Task: estimate the r²SCAN+U result for indium rhodium molybdenum oxide (In11RhMo12O48) (Cmmm) (remark: the magnetic order is undecided).
Answer: largest atomic moment 0.57 μB, magnetisation 0.00 T and lead of parallel spins over the best other order 0.0 meV per magnetic atom

Task: estimate the r2SCAN meta-GGA result for tin niobium sulfide (SnNbS2) (P63/mmc).
Answer: bulk modulus 78 GPa

Q: What does r²SCAN+rVV10 give for the (213) surface of intermetallic LaNi2In2 (I4/mmm) (no spin)?
A: The work function is 3.71 eV.

Q: What does r²SCAN+U give for barium manganese oxide (Ba2MnO4) (I4/mmm)?
A: The bulk modulus is 109 GPa.

Task: estimate the r2SCAN meta-GGA result for HfGe2 (Cmcm) (face: (0 1 0)).
Answer: surface energy of the lowest termination of (010) 1.09 J/m² and work function of the lowest termination of (010) 5.16 eV

Q: What does r²SCAN+rVV10 give for calcium zinc nitride (CaZn2N2) (P-3m1)?
A: The formation energy is -0.60 eV/atom.

Task: estimate the HSE06 hybrid DFT result for calcium tantalum oxynitride (Pna21).
Answer: calculated least direct gap 3.11 eV, density 7.21 g/cm³ and energy above competing phases 51 meV/atom
In experiments on CaTaO2N (perovskite, Pnma), the band gap is 2.4 eV.

Q: What does r²SCAN+rVV10 give for ZnBeSi2N4 (I-4)?
A: The density is 4.19 g/cm³, the energy above competing phases is 50 meV/atom and the cohesive energy is 5.49 eV/atom.